DFT results

Fe on the Ga site in monoclinic InGaZnO4 (#10) (ordered cations, spin moment of 4 μB in the +1 charge state and 5 μB in the 0 charge state) was studied in HISS (remark: such values missed their lab check), where its full width at half maximum of the emission band at 0 K for electron capture at charge +1 equals 0.65 eV.

The band of the symmetric C-H stretch of CH3 bonded to C (mixed with the antisymmetric C-H stretch of CH3 bonded to N; one mode per cell) at the reacting site after the step O-H* + O-Hf(NEtMe)3* → (O)2Hf(NEtMe)2* + HNEtMe (earlier: Hf(NEtMe)4 binds at O-H and loses NEtMe as HNEtMe) on a-SiO2 surface at a coverage of 4.1 OH/nm² (cell covering 1.5 square nanometres) was studied in DFT (PBEsol) (remark: such values missed their lab check in r2SCAN+rVV10; one small patch, and a learned potential made the glass; the product may have lower forms), where its ν̃_harm equals 2953 cm-1.

Within harmonic transition-state theory on RPBE//rev-vdW-DF2, the reaction SiHCl3* → SiCl3* + H* on Ru(0001) (remark: it probably has a faster way to split; the saddle is mainly another motion than the bond's breaking; the reactant is unbound in this method, so this means little) is found to have a decadic logarithm of the forward rate coefficient in s⁻¹ at 200 °C of 13.0, a decadic logarithm of the forward rate coefficient in s⁻¹ at 300 °C of 13.1 and a decadic logarithm of the forward rate coefficient in s⁻¹ at 400 °C of 13.1.